Simulation summary

wurtzite aluminium nitride, defect pair of the hydrogen interstitial and the nitrogen vacancy, charge -2, Cs symmetry, local vibrational mode: the 2nd highest of 3 / DFT-r2SCAN / share of the mode's kinetic energy (on the defect's H): 0.95 / angle of the motion from the c axis (for the defect's H): 69 degrees
nitrogen diffusion toward the stepped Rh(211) surface from below, 1.4 N atoms/nm², from the lowest-energy site at a depth of 2.15–4.3 Å to the lowest-energy site within 2.15 Å below the surface / rev-vdW-DF2 + harmonic transition-state theory (remark: this method missed its lab check) / log10 of the rate constant in s⁻¹ (200 °C): 0.0 / log10 of the rate constant in s⁻¹ (300 °C): 2.2 / log10 of the rate constant in s⁻¹ (400 °C): 3.8
β-ZrF4(-111), reaction Zr* + 4 F* + 4 Ga(NMe2)3(g) → Zr vacancy + Zr(NMe2)4(g) + 4 GaF(NMe2)2(g) at a top Zr atom (originally bonded to 6 F), 1.80 nm² cell / rev-vdW-DF2//r²SCAN+rVV10 (remark: r2SCAN+rVV10 missed its lab check on which materials etch) / overall reaction energy per atom removed: 3.96 eV
aqueous etching of the B–O linkage of the cluster B(OH)F-OSi(OH)3, modelling borosilicate glass, by HF2⁻ and NH4⁺, with 3 extra water molecules treated explicitly, 1 mol L⁻¹ preassembled etchant, via an associative pathway / PBE0-D3(BJ)/SMD//B3LYP-D4 (remark: this method missed its lab check) / Gibbs energy of the reactant complex relative to the separated reactants (25 °C): -0.6 kJ/mol / Gibbs energy of the first transition state relative to the separated reactants (B-F forms, 25 °C): 20.1 kJ/mol / Gibbs energy of the first intermediate relative to the separated reactants (adduct, 25 °C): -24.6 kJ/mol / Gibbs energy of the second transition state relative to the separated reactants (H transfer, 25 °C): 3.7 kJ/mol / Gibbs energy of the second intermediate relative to the separated reactants (adduct, 25 °C): 4.0 kJ/mol / Gibbs energy of the product complex relative to the separated reactants (25 °C): -39.8 kJ/mol